We ran AM05 on Ti2HgBr4 in C2/m and found that its calculated energy separation between the highest filled and lowest empty states is 0.194 eV. We ran WC on Ag3CuF8 in R-3m (remark: doubtful: the k-points may have missed a band edge, or a crossing of bands) and found that its calculated energy separation between the highest filled and lowest empty states is 0.171 eV. When I replacing Se (I_Se) (site 2 of 2) in Cu2CdSnSSe3 in Cm (1 in 12) is calculated with HSE, the calculated energy separation between the highest filled and lowest empty states is 0.000 eV. We ran HSE on Cl replacing Se (Cl_Se) in ordered HgSe0.25Te0.75 in Pmn21 (1 in 4) and found that its calculated energy separation between the highest filled and lowest empty states is 0.000 eV. When Sn replacing Hf (Sn_Hf) in HfTe5 in Cmcm (1 in 6) is calculated with HSE, the calculated energy separation between the highest filled and lowest empty states is 0.000 eV. We ran vdW-DF on Cd2Zn2S3Te in P3m1 and found that its calculated energy separation between the highest filled and lowest empty states is 0.000 eV. We ran HSE on neutral antisite Zn on the S sublattice (Zn_S) (next to 1 Cd, 2 Hg and 1 Zn) in CdHgZnS3 in Pmm2 (24-atom cell) (remark: doubtful: the k-points may have missed a band edge, or a crossing of bands) and found that its calculated energy separation between the highest filled and lowest empty states is 0.577 eV. We ran PBEsol+D3(BJ) on Tl replacing In (Tl_In) (site 2 of 3) in In2GaAlSb4 in P-4m2 (1 in 8) and found that its calculated energy separation between the highest filled and lowest empty states is 0.000 eV. When a neutral P interstitial in Ga3AlP4 in P-1 (32-atom cell) is calculated with HSE, the calculated energy separation between the highest filled and lowest empty states is 0.061 eV, the M_tot per cell is 1 Bohr magnetons and the maximum site-projected spin moment is 0.270 Bohr magnetons. We ran HSE06+D3(BJ) on Ta replacing Sn (Ta_Sn) (next to 6 Se) in HfSnS2Se2 in P3m1 (1 in 8) and found that its calculated energy separation between the highest filled and lowest empty states is 0.000 eV. When CuTa2O6 in Imm2 is calculated with HSE, the calculated energy separation between the highest filled and lowest empty states is 3.182 eV and the maximum site-projected spin moment is 0.754 Bohr magnetons. We ran GGA-PBEsol on Ti replacing Y (Ti_Y) in YScO4 in Cm (25% Ti) and found that its calculated energy separation between the highest filled and lowest empty states is 0.000 eV. When Re replacing Si (Re_Si) (site 6 of 8) in 24R-SiC (12.5% Re) is calculated with GGA-PBEsol (remark: doubtful: the moment doesn't fit the electron count, so bands are partly filled on this k-mesh), the calculated energy separation between the highest filled and lowest empty states is 0.000 eV. We ran GGA-PBEsol on kesterite BeCu2SnSe4 and found that its calculated energy separation between the highest filled and lowest empty states is 0.165 eV. We ran HSE03 on Zn replacing Li (Zn_Li) in LiVPO5 in Pnma (1 in 4) and found that its calculated energy separation between the highest filled and lowest empty states is 0.000 eV, its M_tot per cell is 5 Bohr magnetons and its maximum site-projected spin moment is 1.334 Bohr magnetons. When P substituting for Ge (site 8 of 11) in Ge11Si5 in Cm (1 in 33) is calculated with HSE, the calculated energy separation between the highest filled and lowest empty states is 0.000 eV.